Calculated properties

According to r2SCAN+rVV10, La$_6$SbSe$_3$Sn$_2$ (space group C2/m, #12) has a states at the Fermi level of 0.25 per eV per atom.

At the DFT-r2SCAN level, BaSr2Pt (space group Cc) shows a states at the Fermi level of 0.71 per eV per atom.